First-principles data

Task: estimate the r2SCAN+rVV10 result for Th2O(PO4)2 in Cmce.
Answer: shear modulus 36 GPa and Young's modulus 99 GPa

Q: What does r2SCAN+D3 give for Cl3 H2 P1 in R-3?
A: The volume is 20.2 Å³/atom.

Q: What does HSEsol give for magnesium selenide (MgSe) in P4_2/mnm?
A: The computed least direct gap is 3.54 eV and the density is 3.17 g/cm³.
As measured, MgSe (halite type, Fm-3m) has a density of 4.27 g/cm³. As measured, MgSe (zinc blende, F-43m) has a band gap of 4.05 eV (300 K).

Q: What does DFT-r2SCAN give for Al1 Au1 Lu1 in P-6m2 (spin-unpolarized)?
A: The formation energy is -0.80 eV/atom.